Computed values

r2SCAN+U run on (112)-oriented orthorhombic FeAsO4 surface in Cmcm, #63 finished: ionization potential = 7.87 eV